Simulation summary

ordered Cd1.5Zn0.5Ag in Cmmm, orthorhombic / r2SCAN meta-GGA (remark: doubtful) / volume: 18.5 Å³ per atom
Hg1 S4 Sn1 Zn2 in I-42m, tetragonal, under biaxial strain of -3% in the (001) plane, other dimensions fixed / WC / effective mass of electrons: 0.49 m_0